Simulation summary

1. RuCoSi$_{2}$ (P2$_{1}$): DFT-PBEsol density of electronic states g(E) within roughly 0.2 eV on either side of the Fermi level 0.595 states/eV per atom, spin polarisation near the Fermi level -12.59 %, largest atomic spin magnetic moment 0.559 Bohr magnetons
2. Li2ClBr (P4/mmm), Pb substituting for Li (next to 2 Br and 4 Cl), 1 in 16: DFT-PBEsol net spin magnetisation per cell 1 Bohr magnetons, largest atomic spin magnetic moment 0.206 Bohr magnetons
3. TaW$_{2}$N$_{3}$ (P-6m2), (11-20)-oriented surface, 5.8 Å thick film: DFT-PBE surface energy 1.93 J m⁻²
4. In$_{2}$AlGaAs$_{3}$Sb (Pm): PET-MAD-S 1.6 (machine-learned potential) K$_{0}$ 57 GPa
5. nickel oxide (NiO), film, in (001) orientation,, roughly 8 Å in thickness, outermost Ni sites occupied by Mg: DFT-PBEsol density of electronic states g(E) within roughly 0.2 eV on either side of the Fermi level 0.182 states/eV per atom, spin polarisation near the Fermi level -4.53 %, largest atomic spin magnetic moment 1.460 Bohr magnetons
6. GaBP$_{2}$ (P-4m2): DFT-HSE06 computed band gap 1.11 eV
7. ordered ZnTe$_{0.5}$Se$_{0.5}$ (P-4m2): Stillinger-Weber (force field) V/N 25.6 Å³ per atom
8. Sc$_{3}$TiN$_{4}$ (Pm-3m), neutral Sc$_\text{Ti}$ center, relative to the pure elements, supercell of 32 atoms: PET-OMat-S (machine-learned potential) defect formation energy -0.67 eV
9. TaMoTe3Se, sheet: DFT-PBEsol computed band gap 0.00 eV
10. Mo₃ReS₈ (Pmm2), chlorine on the sulfur site (site 1 of 4), 1 out of 16: PBE+D3(BJ) unit-cell edge length a 3.138 Å, unit-cell edge length b 12.33 Å, cell length c 5.434 Å, mean distance between the dopant and its 3 nearest neighbours 2.668 Å, ΔV/V (per-atom volumes) 2.127 %
11. ordered In$_{0.5}$Al$_{0.5}$Sb (R3m), (11-20)-oriented surface, 9.0 Å thick film: DFT-PBE valence band maximum below the vacuum level 4.72 eV
12. ZrTi$_{2}$N$_{2}$O (I4mm): revPBE density of electronic states g(E) within roughly 0.2 eV on either side of the Fermi level 0.519 states/eV per atom
13. Sn$_{3}$Ge$_{4}$SeTe$_{6}$ (Cm): rev-vdW-DF2 computed largest energy gap near the Fermi level 0.412 eV, computed electronic gap between occupied and empty levels 0.412 eV
14. CuAlAsI (R3m), nanosheet, 2-layer: PBE+D3(BJ) density of electronic states g(E) within roughly 0.2 eV on either side of the Fermi level 0.357 states/eV per atom
15. ordered PdSi$_{0.5}$Ge$_{0.5}$ (Pmc2$_{1}$): DFT-PBEsol ΔH$_{f}$ -0.55 eV/atom
16. LiRuN (P6$_{3}$mc), at a (0001) biaxial strain of +1.6%, indices referred to the ordered structure's axes: WC computed largest energy gap near the Fermi level 0.333 eV, computed electronic gap between occupied and empty levels 0.333 eV
17. InGaS$_{3}$ (R3c): PET-MAD-S 1.6 (machine-learned potential) V/N 20.2 Å³ per atom
18. sinoite (disilicon dinitride oxide), (010)-oriented surface, 8.3 Å thick film: DFT-PBEsol electron affinity 3.62 eV
19. BiSbS$_{3}$ (R3m): PBE+D3(BJ) unit-cell edge length a 3.949 Å, cell length c 27.30 Å, density 5.768 g/cm³, average nearest-neighbour interatomic distance 2.737 Å, mean S–neighbor distance (3 nearest neighbors) 2.762 Å
20. In$_{5}$GaP$_{6}$ (P31m), (10-10)-oriented surface, 12.5 Å thick film: PW91 valence band maximum below the vacuum level 5.25 eV
21. iron monoaluminide (FeAl), film, in (110) orientation,, roughly 8 Å in thickness, outermost Al sites occupied by Rh: DFT-r2SCAN magnetic moment 1.61 μ_B/atom
22. zinc-blende GaP (F-43m), neutral Ga vacancy, 32-atom cell, P-rich: DFT-PBE defect formation energy 3.50 eV
23. LiNbO3-type magnesium metasilicate, neutral V$_\text{Mg}$ center, relative to the pure elements, supercell of 40 atoms: r2SCAN+D3(BJ)-ATM defect formation energy 9.09 eV
24. Heusler FeCo2Ge (Fm-3m), neutral Co-on-Ge antisite, 32-atom cell: DFT-PBEsol density of electronic states g(E) within roughly 0.4 eV on either side of the Fermi level 0.769 states/eV per atom, spin polarisation near the Fermi level -43.13 %, net spin magnetisation per cell 43.4 Bohr magnetons, largest atomic spin magnetic moment 2.710 Bohr magnetons
25. ordered PtS$_{0.5}$Se$_{1.5}$ (P2/m), nanosheet, 2-layer: rev-vdW-DF2 valence band maximum below the vacuum level 4.74 eV
26. Mg$_{5}$Cd$_{2}$Se$_{7}$ (Immm): DFT (LDA) (remark: doubtful: the gap is so narrow that the bands may be inverted) electron band mass 0.31 m_0
27. Hf$_{3}$S$_{5}$Se (R3), nanosheet, 3-layer: PET-OMat-S+D3(BJ) (machine-learned potential) cleavage energy 0.43 J m⁻²
28. CaHfO2F2 (R3m), (11-20) surface, 7.4 Å film: DFT-PBEsol average nearest-neighbour interatomic distance 2.068 Å, slab thickness between the outermost nuclei 6.364 Å, minimum atomic pair distance r$_{min}$ 1.938 Å
29. Si$_{2}$CSn (R3m), neutral V$_\text{Sn}$ center, cell size N$_{atoms}$ = 28: DFT-PBE mean outward displacement of first-shell atoms from the defect site 0.386 Å, maximum host-atom displacement Δr$_{max}$ 0.388 Å
30. ordered Mg$_{0.5}$Zn$_{0.5}$Cl$_{2}$ (C2/m): DFT (LDA) (remark: doubtful) hole effective mass m$_{h}$* harmonically averaged over directions 1.284 m_0
31. MnP-type NiSi (Pnma), (100) surface, 10.2 Å film: DFT-PBE electron work function 4.67 eV; vs measured: NiSi (Pnma): work function 4.84 eV
32. In5GaTe5Se, sheet: DFT-PBEsol valence band maximum below the vacuum level 5.49 eV